{"formula": "β-Si₃N₄(0001) surface with 6.0 NH₂ groups and 6.0 NH groups per nm²", "case": "etch step (*N)2(*NH)Hf(NH2) + HF(g) + H2O(g) → (*N)2(*NH)HfF + H2O(g) + NH3(g) (HF replacing NH2, with H2O as the proton's relay; Hf in place of the reacting Si atom; the site also has a dative bond to *NH), 1.50 nm² slab model", "xc": "r2SCAN+rVV10", "Δμ per cell along the outward normal (final minus initial surface, any gaseous product removed) [e Å]": -0.21}
{"formula": "(110) surface of germanium with every outermost atom terminated by a single hydrogen atom", "case": "etch step (*Ge)(*GeH)2GeH + HBr(g) → (*Ge)(*GeH)2GeBr + H2(g) (HBr replacing H), 1.36 nm² slab model", "xc": "r2SCAN+rVV10", "difference in outward supercell dipole between the transition state and the starting surface (TS minus surface) [e Å]": -0.63, "Hirshfeld charge on the reacting Ge atom at the transition state [e]": 0.16, "Hirshfeld charge on the reacting Br atom at the transition state [e]": -0.29, "Δμ per cell along the outward normal (final minus initial surface, any gaseous product removed) [e Å]": -0.18}
{"formula": "dimerized Si(100)-(2×1) with one terminal Si-Cl bond per dimer atom", "case": "etch step (*Si)2CCl2 + HCl(g) → (*Si)CHCl2 + *SiCl (HCl breaking the C-Si back bond; once the site has reacted with 1 Cl2; C in place of the reacting Si atom), 1.18 nm² slab model", "xc": "r2SCAN+rVV10", "remark": "includes the strain of a crowded layer", "difference in outward supercell dipole between the transition state and the starting surface (TS minus surface) [e Å]": -0.05, "Hirshfeld charge on the reacting Si atom at the transition state [e]": 0.12, "Hirshfeld charge on the reacting C atom at the transition state [e]": -0.08, "Hirshfeld charge on the reacting Cl atom at the transition state [e]": -0.12, "Hirshfeld charge on the reacting H atom at the transition state [e]": 0.01, "shift in the cell's outward dipole moment in the adsorbed-product state, referenced to the surface before the step [e Å]": -0.02}
{"formula": "α-cristobalite SiO2(101) with 4.9 single silanols per nm²", "case": "etch step (*O)3ZrF + HCl(g) → (*O)2ZrClF···*OH (HCl adding across the Zr-O back bond; Zr in place of the reacting Si atom), 1.63 nm² cell", "xc": "r2SCAN+rVV10", "shift in the cell's outward dipole moment in the adsorbed-product state, referenced to the surface before the step [e Å]": -0.30}
{"formula": "OH/H-terminated Si₀.₅Ge₀.₅(100) (OH on Si and H on Ge in each dimer, alternating sides of the row)", "case": "etch step (*Ge)(*GeH)(*Si)Si(OH) + HF(g) + HF(g) → (*Ge)(*Si)SiF(OH) + *GeH2 + HF(g) (HF breaking the Si-Ge dimer bond, with a second HF as the proton's relay), silicon atom with starting bonds of 1.66 Å to oxygen, 2.36 Å to silicon and 2.40 and 2.46 Å to germanium, losing the 2.46 Å bond, 1.22 nm² simulation cell", "xc": "r2SCAN+rVV10", "remark": "one random arrangement of the alloy", "Δμ per cell along the outward normal (final minus initial surface, any gaseous product removed) [e Å]": 0.01}